Calculations on the gas-phase dissociative electron attachment e⁻ + TaCl4(OPh) → TaCl4⁻ + OPh with r²SCAN-D4//ωB97X-D3(BJ) (remark: not checked against measurements; a ground state's spin is unsure) yield a minimum energy thermochemically required for the reaction at 0 K of 1.58 eV.